Computed values

Q: What does HISS give for La₄Sn₃PbO₄ (I4mm)?
A: The energy relative to the composition-weighted average of LaSnO and LaPbO in their P4/nmm forms is 1.845 meV atom⁻¹.